Compound	Case	Method	Remark	Isotropic ¹⁷⁷Hf hyperfine coupling a [MHz]	Axial ¹⁷⁷Hf hyperfine coupling b (A∥ = a + 2b) [MHz]
monoclinic hafnium dioxide	Cr replacing Hf, charge 0, spin 1, about C1 symmetry, nucleus: Hf with 7 O at 2.03 to 2.24 Å, 3.09 Å from the atom with the most spin	r²SCAN on HSE06 geometries	hardly checked against measurements for such a metal; the isotropic part lacks core polarization	15.0	0.65